We ran r²SCAN+rVV10 on ZrCl4 on β-Si3N4(0001) with 6.0 H atoms bonded to surface Si and 6.0 NH groups per nm² (coverage 0.67 × 10¹⁴ cm⁻², molecular state) (remark: not checked against measurements) and found that its adsorption energy (negative if bound) is -0.67 eV.
We ran HISS on an O vacancy with added N near the interface of amorphous Al2O3 on amorphous InGaZnO4 (1.5 Å into the amorphous InGaZnO4 from interface 1) (remark: one site in one model; the defect moves or rebonds away from this site; the same calculation in HSE06 missed its lab check) and found that its transition level above valence band of amorphous InGaZnO4 (+4/+1) is 2.44 eV.
We ran HSE06 hybrid DFT on substitutional Y on the Al site adjacent to H at an interstitial site (Y_Al–H_i) in alpha-Al2O3 (space group R-3c) (charge 0, spin 1/2, about C1 symmetry, nucleus: O with 4 Al at 1.86 to 1.98 Å and 1 H at 2.01 Å, 2.01 Å from the atom with the most spin) (remark: this charge is never the stable one) and found that its principal ¹⁷O hyperfine value (smallest in size) is -32.4 MHz, its principal ¹⁷O hyperfine value (middle in size) is -32.5 MHz, its principal ¹⁷O hyperfine value (largest in size) is -63.2 MHz and its core-polarization part of the isotropic ¹⁷O hyperfine coupling is 7.64 MHz.
When a surface O atom (bonded to 4 Zn; 1.7 Å below the adsorbate-free surface's top heavy atom) beside reacted XeF2 (split into FXe (on O) and F (on Zn)) on fluorinated wurtzite ZnO(10-10), with 11.9 F per nm² (coverage 0.75 per nm²) is calculated with HSE06 ΔSCF on r²SCAN+rVV10 geometries (remark: its lab check passed, but had no case like this; the surface is metastable, as it has a lower form; other products may be lower), the core-level O 1s binding energy (from the vacuum level of the adsorbate-free surface, calibrated to one measured line) is 537.17 eV and the core-level O 1s binding-energy shift (relative to the substrate's own line) is -0.07 eV.
We ran harmonic transition-state theory on RPBE//rev-vdW-DF2 on splitting of chemisorbed Pt(CH2CHCH) into a platinum adatom and adsorbed CH2CHCH on Pt(111) and found that its log10 of the forward rate constant in s⁻¹ (200 °C) is 5.2, its log10 of the forward rate constant in s⁻¹ (300 °C) is 6.5, its log10 of the forward rate constant in s⁻¹ (400 °C) is 7.4 and its log10 of the backward rate constant in s⁻¹ (300 °C, per site at unit coverages) is 8.9.
We ran harmonic transition-state theory on optB88-vdW//rev-vdW-DF2 on the reaction HCOOH* → HCO* + OH* on Rh(211) precovered with 2.8 CH2CHCH2 per nm² (1.07 nm² cell) (remark: the same calculation in rev-vdW-DF2 missed its lab check on clean surfaces' barriers; the layer rearranges into a higher form than its reference, and a lower one may exist; any barrier to entering the layer is left out) and found that its log10 of the reaction probability per collision from the gas (300 °C, if the layer doesn't block it) is -3.0.
We ran transition-state theory on rev-vdW-DF2//r²SCAN+rVV10 on the reaction Ge-H* + MgCp2 → Ge-Mg(C5H5)* + CpH (ligand exchange on a hydrogen-ended surface) on H-passivated Ge(100)-(2×1), each dimer atom bonded to one H (periodic surface cell, 1.28 nm²) (remark: not checked against measurements) and found that its log10 of the rate constant of crossing the barrier in s⁻¹ (from the adsorbed state, 100 °C) is 0.9, its log10 of the rate constant of crossing the barrier in s⁻¹ (from the adsorbed state, 200 °C) is 3.5, its log10 of the rate constant of crossing the barrier in s⁻¹ (from the adsorbed state, 300 °C) is 5.1 and its log10 of the rate constant of crossing the barrier in s⁻¹ (from the adsorbed state, 400 °C) is 6.3.
We ran r²SCAN+rVV10 on rescaled r²SCAN geometries on Cl trapped at a vacancy of W in W2C (space group P-31m) (Cl next to 3 W and 5 C, host C displaced off the lattice sites, including the vacancy's formation, Cl taken from HCl with release of H2, removed W referred to the pure element) (remark: not checked against measurements) and found that its solution energy (without zero-point energy) is 3.69 eV and its solution energy (with zero-point energy from r2SCAN) is 3.70 eV.
When the gas-phase reaction Pt(C5Me5)Me3 → Pt(C5Me5)Me2 + Me is calculated with a collision-limit estimate on ωB97M-V//PBE0-D3(BJ) (remark: not checked against measurements), the log10 of an upper bound on the high-pressure rate constant in s⁻¹ (300 °C) is -0.5 and the log10 of an upper bound on the high-pressure rate constant in s⁻¹ (400 °C) is 2.4.
We ran PBE0-D3(BJ) on r²SCAN+rVV10 geometries on the reaction Ta-O + HCl → Ta-Cl + H-O of one molecule with one Ta-O bond in vitreous Ta2O5 (averaged over 3 representative bonds) (remark: the same calculation in r2SCAN+rVV10 missed its lab check on reaction energies; a learned potential made the glass; the search is unsure in glasses with a metal; many such bonds gave no path; at some sites the attacked bond doesn't fully break) and found that its reaction energy (from the free gas and the empty glass, negative if favourable) is 1.05 eV.
When the reaction Ru(CH2CHCHCH2)(PhEt)* → Ru(CH2CHCHCH)(PhEt)* + H* on Ru(10-15) precovered with 5.9 CO per nm² (1.69 nm² cell, PhEt: ethylbenzene) is calculated with harmonic transition-state theory on RPBE//rev-vdW-DF2 (remark: any barrier to entering the layer is left out; may be too fast, as any rise to the separated fragments isn't counted), the log10 of the reaction probability per collision from the gas (300 °C, if the layer doesn't block it) is -11.2.
We ran rev-vdW-DF2 on Al(C2H5)(dmap) adsorbed on Al/Cu-terminated θ-CuAl2(101) (dmap: 1-dimethylamino-2-propoxide) and found that its shortest bond from adsorbate Al to surface Cu is 2.38 Å, its shortest bond from adsorbate Al to surface Al is 2.89 Å, its shortest bond from adsorbate O to surface Al is 1.88 Å, its Al-C bond length within the adsorbate is 1.99 Å, its longest C-C bond length within the adsorbate is 1.53 Å and its Al-O bond length within the adsorbate is 1.90 Å.